When Hf5Si4 (P4_12_12) (compare: mixture) is calculated with BEEF-vdW against the same mixture relaxed again, the ΔE vs. competing-phase mixture (BEEF-vdW) is 8 meV atom⁻¹.